At the DFT-r2SCAN level, VNpTlO<sub>6</sub> [No. 5] shows a density of states effective mass for electrons of 5.2 mₑ, an effective conduction band density of states (300 K) of 3e+20 cm^-3, an energy offset of the next same-spin conduction band of 0.22 eV, an E<sub>CBM</sub>(opposite spin) − E<sub>CBM</sub> of 0.42 eV, a hole density-of-states effective mass of 26 mₑ and a valence-band effective DOS at 300 K of 3.3e+21 cm^-3.

According to DFT-r2SCAN, SnCoZr [No. 189] has a ΔE<sub>f</sub> of -0.44 eV/atom.

According to DFT-r2SCAN, Hf<sub>5</sub>Ge<sub>3</sub>P [No. 193] has a ⟨q<sub>Bader</sub>⟩(Hf) of 1.31 e, a ⟨q<sub>Bader</sub>⟩(Ge) of -1.66 e and a ⟨q<sub>Bader</sub>⟩(P) of -1.56 e.

According to r2SCAN+U, TlCeMgBr6 [P-31c] has a Ce magnetic moment of 1.01 μ_B.